crystal, system, theory, remark, molecular desorption activation energy from the local Arrhenius slope at 250 °C [eV], log10(k_des/s⁻¹) for molecular desorption at 150 °C, log10(k_des/s⁻¹) for molecular desorption at 250 °C, log10(k_des/s⁻¹) for molecular desorption at 350 °C
a-SiO2 with an OH site density of 4.1 sites/nm², "(benzene)(1,3-cyclohexadiene)ruthenium adsorbed on a full inhibitor layer of bis(dimethylamino)dimethylsilane (bound by SiMe2(NMe2)2 + H* → SiC4H12N* + C2H7N; 2.1 per nm²), lateral cell area: 1.45 nm²", transition-state theory on optB88-vdW//r²SCAN+rVV10, not checked against measurements; one patch of a glass that a learned potential made; the slab has a lower form; with estimated vibrations, 0.92, 7.0, 9.1, 10.5